First-principles data

Crystal	Symmetry	Theory	Mean electron mass [m_e]
Na2SrTa2O7	I4/mmm	r²SCAN	0.47
ZrBr2	R3m	r²SCAN	0.69
WMoSe4	P-6m2	r²SCAN+D4	0.85
BeGeN2	Pmc21	r²SCAN	0.31